Calculated properties

| formula | space group | case | functional | remark | formation enthalpy [eV] |
|---|---|---|---|---|---|
| Bi₂Sb₂S₃Te₃ | Cm, no. 8 | Va_S[0] defect (site 3 of 3), relative to the pure elements, supercell of 30 atoms | PBE+D3(BJ) | - | 1.8 |
| B2 MgAu | Pm-3m | neutral Au-on-Mg antisite, 32-atom cell, Mg-rich | PW91 | doubtful: it includes the strain energy of another functional's geometry | 2.2 |
| CoNiGe₄ | R3̄m, no. 166 | Va_Co[0] defect, relative to the pure elements, supercell of 24 atoms | optB88-vdW | doubtful: it includes the strain energy of another functional's geometry | 1.0 |
| TaMo | Cmmm, no. 65 | Va_Mo[0] defect, supercell of 32 atoms, under tantalum-rich conditions | r2SCAN+SOC | doubtful: it includes the strain energy of another functional's geometry | 3.6 |
| ordered W₀.₅Mo₀.₅Te₂ | P6̄m2, no. 187 | Wᵢ[0] defect, relative to the pure elements, supercell of 24 atoms | rVV10 | - | 3.3 |
| ordered Ge₀.₆₂₅Si₀.₃₇₅ | Pmm2, no. 25 | Siᵢ[0] defect, supercell of 32 atoms, under silicon-rich conditions | MS2 | doubtful: it includes the strain energy of another functional's geometry | 4.7 |
| Sc₄In₃N₇ | C2/m, no. 12 | Sc_In[0] defect (site 2 of 2), relative to the pure elements, supercell of 28 atoms | SevenNet-l3i5 (machine-learned potential) | - | -4.5 |
| Si2N2O | Cmc21 | neutral Si vacancy, 30-atom cell, from the pure elements | MACE-MPA-0 (machine-learned potential) | - | 12.2 |
| TaRuN | P4/nmm, no. 129 | Va_Ru[0] defect, relative to the pure elements, supercell of 24 atoms | PBE | - | 0.5 |
| Zr6P2O | C2/m | neutral Zr vacancy (15-fold site), 27-atom cell, from the pure elements | LDA | doubtful: it includes the strain energy of another functional's geometry | 3.3 |
| ordered In₀.₆Al₀.₄P | Imm2, no. 44 | In_Al[0] defect, relative to the pure elements, supercell of 30 atoms | SevenNet-0+D3(BJ) (machine-learned potential) | - | 0.9 |
| TaWN2 | Imm2 | neutral Ta-on-W antisite, 32-atom cell, from the pure elements | PET-MAD-S 1.6 (machine-learned potential) | - | -2.4 |
| In₂Ga₂AlAs₅ | R3m, no. 160 | Al_In[0] defect (site 1 of 2), relative to the pure elements, supercell of 40 atoms | revPBE | doubtful: it includes the strain energy of another functional's geometry | -0.8 |
| 2H-molybdenum ditelluride | - | Teᵢ[0] defect, supercell of 24 atoms, under tellurium-rich conditions | rev-vdW-DF2 | doubtful | 3.9 |
| MgCd₃Zn₂O₆ | P3m1, no. 156 | Va_O[0] defect (site 5 of 6), relative to the pure elements, supercell of 36 atoms | PBEsol | - | 1.8 |
| ThCr₂Si₂ | I4/mmm, no. 139 | Thᵢ[0] defect, relative to the pure elements, supercell of 25 atoms | SevenNet-0 (machine-learned potential) | - | 6.0 |